Computed values

1. InGaZnO4 in a low-density amorphous state at 5.53 g/cm³, O atom (neighbours Zn at 1.91 Å (which has 4 O), Zn at 2.04 Å (4 O), In at 2.18 Å (6 O), In at 2.25 Å (5 O)), quenched sample no. 1, free of defects: LAK ΔSCF on r2SCAN geometries (remark: not checked against measurements; a learned potential made the glass) E_B(O 1s) − ⟨E_B(O 1s, defect-free film)⟩ -0.34 eV
2. quartz (O2Si) (space group No. 154), defect pair of an oxygen interstitial and a hafnium-for-silicon substitution, charge 0, atom: O with 1 O at 1.54 Å, 1 Si at 1.69 Å and 1 Hf at 2.14 Å, bonded to the defect's own O: HSE06 ΔSCF on r2SCAN geometries (remark: such values missed their lab check) O 1s BE shift vs. pristine crystal 1.66 eV
3. clean Cu(111) surface, O atom (bonded to 3 Cu of the surface) of the adsorbed product of the step RuO4 → RuO3* + O*, 1.14 nm⁻² coverage: RPBE ΔSCF on r2SCAN+rVV10 geometries (remark: not checked against measurements; the product may have lower forms) BE(O 1s) + Φ(adsorbate-free surface) − BE(O 1s, O bonded to Ru in RuO4 gas) -5.72 eV